DFT results

Task: estimate the r2SCAN+rVV10 result for a (100)-oriented surface of BaCu2Te2 [No. 62] (Ba termination above Te).
Answer: occupied surface-state energy referenced to the valence band top 0.26 eV and azimuthally averaged tensile surface stress 0.2 N/m

Task: estimate the r2SCAN+rVV10 result for a (101)-oriented surface of SrBr2 [No. 62] (a half-occupied layer of Br termination above Sr).
Answer: occupied surface-state energy referenced to the valence band top 0.17 eV and azimuthally averaged tensile surface stress 0.3 N/m

Q: What does r2SCAN+rVV10 give for a (110)-oriented surface of pyrite-type MgTe2 [No. 205] (Te termination above Mg2Te2)?
A: The occupied surface-state energy referenced to the valence band top is 0.19 eV and the azimuthally averaged tensile surface stress is 0.5 N/m.

Task: estimate the DFT-r2SCAN result for a (100)-oriented surface of RbLaF4 [No. 62] (a half-occupied layer of F termination above F).
Answer: occupied surface-state energy referenced to the valence band top 0.36 eV, unoccupied surface-state position below the conduction band edge 0.17 eV and azimuthally averaged tensile surface stress 0.6 N/m

Q: What does DFT-r2SCAN give for a (102)-oriented surface of chalcopyrite AgAlS2 (S termination above Ag2Al2S2)?
A: The occupied surface-state energy referenced to the valence band top is 0.62 eV and the azimuthally averaged tensile surface stress is 0.2 N/m.

Task: estimate the DFT-r2SCAN result for a (101)-oriented surface of LaAgOS [No. 129] (La termination above AgO).
Answer: occupied surface-state energy referenced to the valence band top 0.29 eV and azimuthally averaged tensile surface stress 0.2 N/m

Task: estimate the r2SCAN+U result for the (110) surface of Cs3NiF7 [P4/mbm] (ending in half a plane of Cs2F2 over Cs).
Answer: occupied surface-state energy referenced to the valence band top 0.13 eV and azimuthally averaged tensile surface stress 0.1 N/m

Q: What does DFT-r2SCAN give for a (102)-oriented surface of SrAgSF [No. 129] (AgF termination above S)?
A: The occupied surface-state energy referenced to the valence band top is 0.50 eV and the azimuthally averaged tensile surface stress is 0.6 N/m.

Task: estimate the r2SCAN+U result for a (110)-oriented surface of MnV2O6 [No. 15] (O (out of VO) termination above V (out of VO) and 2 O).
Answer: occupied surface-state energy referenced to the valence band top 0.10 eV and azimuthally averaged tensile surface stress 0.4 N/m

Q: What does DFT-r2SCAN give for a (010)-oriented surface of Ca2Ga2O5 [No. 46] (a half-occupied layer of O termination above O)?
A: The occupied surface-state energy referenced to the valence band top is 0.16 eV, the unoccupied surface-state position below the conduction band edge is 0.14 eV and the azimuthally averaged tensile surface stress is 0.4 N/m.

Task: estimate the DFT-r2SCAN result for the (101) surface of chalcopyrite MgSiAs2 [I-42d] (ending in half a plane of As over Mg).
Answer: occupied surface-state energy referenced to the valence band top 0.29 eV, unoccupied surface-state position below the conduction band edge 0.36 eV and azimuthally averaged tensile surface stress 2.3 N/m

Q: What does DFT-r2SCAN give for a (10-10)-oriented surface of Nd3CuSnS7 [No. 173] (a half-occupied layer of Cu termination above S) (remark: 4f levels left out)?
A: The occupied surface-state energy referenced to the valence band top is 0.34 eV and the azimuthally averaged tensile surface stress is -0.2 N/m.

Task: estimate the DFT-r2SCAN result for a (110)-oriented surface of α-Li2O (a half-occupied layer of Li2O termination above Li2O).
Answer: occupied surface-state energy referenced to the valence band top 0.31 eV, unoccupied surface-state position below the conduction band edge 1.97 eV and azimuthally averaged tensile surface stress 0.7 N/m

Task: estimate the r2SCAN+U result for a (0001)-oriented surface of ScTiO3 [No. 148] (Sc termination above 3 O).
Answer: occupied surface-state energy referenced to the valence band top 0.99 eV and azimuthally averaged tensile surface stress -3.2 N/m

Q: What does DFT-r2SCAN give for a (110)-oriented surface of rutile SnO2 [No. 136] (O termination above Sn2O2)?
A: The occupied surface-state energy referenced to the valence band top is 0.55 eV and the azimuthally averaged tensile surface stress is 0.9 N/m.

Task: estimate the DFT-r2SCAN result for a (101)-oriented surface of La5CuTi2O7S5 [No. 62] (Cu termination above O).
Answer: occupied surface-state energy referenced to the valence band top 0.80 eV, unoccupied surface-state position below the conduction band edge 0.57 eV and azimuthally averaged tensile surface stress 0.3 N/m